formula  case  method  remark  result
amorphous Si3N4 with 4.3 NH2 and 4.3 NH per nm²  reaction [C6H3N3]H* + RuO4 → [C6H3N3]ORuO2(OH)* at a full inhibitor layer of benzotriazole (bound by benzotriazole + NH2* → C6H4N3* + NH3; 3.4 per nm²), 1.16 nm² cell, gas at 10 Pa  transition-state theory on r²SCAN+rVV10  not checked against measurements; its edge-sharing tetrahedra may be unusually reactive; one patch of a glass that a learned potential made; the slab has a lower form; with estimated vibrations  log₁₀ of the net reaction rate per surface site (s⁻¹) at 150 °C, side reactions ignored -3.2; log₁₀ of the net reaction rate per surface site (s⁻¹) at 250 °C, side reactions ignored -2.5; log₁₀ of the net reaction rate per surface site (s⁻¹) at 350 °C, side reactions ignored -2.0
methylated a-SiO$_{2}$ (SiOCH model) with 2.8 Si-CH$_{3}$ and 1.4 OH per nm²  reaction benzotriazole → C6H4N3* + H* (by N-H scission, opening one of the surface's Si-O bonds), surface cell area 1.45 nm², p = 10 Pa  transition-state theory on rev-vdW-DF2//r²SCAN+rVV10  this method missed its lab check on sticking probabilities; one patch of a glass that a learned potential made; the product can fall back, so it assumes a further step that takes 1 s; the slab may have a lower form; with estimated vibrations  log₁₀ of the net reaction rate per surface site (s⁻¹) at 150 °C, side reactions ignored -26.2; log₁₀ of the net reaction rate per surface site (s⁻¹) at 250 °C, side reactions ignored -24.0; log₁₀ of the net reaction rate per surface site (s⁻¹) at 350 °C, side reactions ignored -22.6; log₁₀ of the net reaction rate per surface site (s⁻¹) at 450 °C, side reactions ignored -21.5
clean W(110) surface  reaction [C5H14NSi]* + Hf(NEtMe)4 → NEtMe* + [C5H14NSi]Hf(NEtMe)3* (Hf(NEtMe)4 = tetrakis(ethylmethylamido)hafnium) at a full inhibitor layer of (dimethylamino)trimethylsilane (bound by SiMe3(NMe2) → SiC5H14N* + ½ H2; 2.0 per nm²), surface cell area 1.48 nm², p = 10 Pa  transition-state theory on rev-vdW-DF2//r²SCAN+rVV10  not checked against measurements; from a constrained structure, not a true saddle; its electronic state is in doubt; the final products' energy is unknown; with estimated vibrations  log₁₀ of the net reaction rate per surface site (s⁻¹) at 150 °C, side reactions ignored -29.7; log₁₀ of the net reaction rate per surface site (s⁻¹) at 250 °C, side reactions ignored -25.5; log₁₀ of the net reaction rate per surface site (s⁻¹) at 350 °C, side reactions ignored -22.5
amorphous Al2O3 with 7.2 OH per nm², carrying the product of Mo(cht)(CO)3 → Mo(cht)(CO)2* + CO  reaction Mo(cht)(CO)2* + H2 → Mo(cht)(CO)2(H2) (which leaves the surface), surface cell area 1.11 nm², p = 10 Pa  transition-state theory on ωB97M-V//r²SCAN+rVV10  not checked against measurements; one patch of a glass that a learned potential made; the slab has a lower form  log₁₀ of the net reaction rate per surface site (s⁻¹) at 150 °C, side reactions ignored -6.8; log₁₀ of the net reaction rate per surface site (s⁻¹) at 250 °C, side reactions ignored -4.2; log₁₀ of the net reaction rate per surface site (s⁻¹) at 350 °C, side reactions ignored -2.8; log₁₀ of the net reaction rate per surface site (s⁻¹) at 450 °C, side reactions ignored -1.9
clean Cu(111) surface  reaction [CH3S]* + HfCl4 → Cl* + [CH3S]HfCl3 at a full inhibitor layer of methanethiol (bound by MeSH → CH3S* + ½ H2; 6.1 per nm²), less one molecule per cell,, surface cell area 1.48 nm², p = 10 Pa  transition-state theory on rev-vdW-DF2//r²SCAN+rVV10  not checked against measurements; no saddle was found; the products lie above the transition state; with estimated vibrations  log₁₀ of the net reaction rate per surface site (s⁻¹) at 150 °C, side reactions ignored -6.8; log₁₀ of the net reaction rate per surface site (s⁻¹) at 250 °C, side reactions ignored -2.0; log₁₀ of the net reaction rate per surface site (s⁻¹) at 350 °C, side reactions ignored 0.3
amorphous HfO$_{2}$ with 6.7×10¹⁴ OH/cm²  reaction O-H* + HfCl4 → O-HfCl3* + HCl at a full inhibitor layer of bis(dimethylamino)dimethylsilane (bound by SiMe2(NMe2)2 + H* → SiC4H12N* + C2H7N; 1.7 per nm²), surface cell area 1.19 nm², p = 10 Pa  transition-state theory on optB88-vdW//r²SCAN+rVV10  not checked against measurements; one patch of a glass that a learned potential made; other bonds change too; with estimated vibrations  log₁₀ of the net reaction rate per surface site (s⁻¹) at 150 °C, side reactions ignored -4.9; log₁₀ of the net reaction rate per surface site (s⁻¹) at 250 °C, side reactions ignored -1.4; log₁₀ of the net reaction rate per surface site (s⁻¹) at 350 °C, side reactions ignored 0.9
bare Ru(0001)  reaction Ru(tmm)(CO)3 → C7H5O3Ru* + H* (by C-H scission; Ru(tmm)(CO)3 = tricarbonyl(trimethylenemethane)ruthenium) at a full inhibitor layer of iodoethane (bound by EtI → C2H4* + I* + ½ H2; 2.5 per nm²), 1.57 nm² cell, gas at 10 Pa  transition-state theory on optB88-vdW//r²SCAN+rVV10  not checked against measurements; an unconfirmed saddle; assumes that the H is carried off; with estimated vibrations  log₁₀ of the net reaction rate per surface site (s⁻¹) at 150 °C, side reactions ignored -9.5; log₁₀ of the net reaction rate per surface site (s⁻¹) at 250 °C, side reactions ignored -7.9; log₁₀ of the net reaction rate per surface site (s⁻¹) at 350 °C, side reactions ignored -6.8